Calculated properties

Task: estimate the r2SCAN result for an O atom (bonded to 2 In and 2 Zn; 3.37 Å from the defect) at interstitial H (charge +1; as a hydroxyl; nearest metals Zn at 2.4 Å, Zn at 2.5 Å, Zn at 2.5 Å, In at 2.7 Å and Ga at 2.9 Å) in a-InGaZnO₄ (remark: such values missed their lab check; a learned potential made the glass).
Answer: quadrupole coupling C_Q of ¹⁷O 1.25 MHz and field-gradient asymmetry η 0.85